Computed values

Crystal & Space group & Functional & E$_{f}$ [eV/atom] \\
\hline
Rh1 Sc4 Zn1 & F$\bar{4}$3m & r²SCAN & -0.50 \\
Au3 Li1 Sn4 & P6$_{3}$mc & r²SCAN & -0.25 \\
NiP$_{4}$O$_{11}$ (nickel ultraphosphate) & P2$_{1}$/c & r2SCAN+U & -2.23 \\
Tm6RuZn5 & Cmmm & r²SCAN & -0.46 \\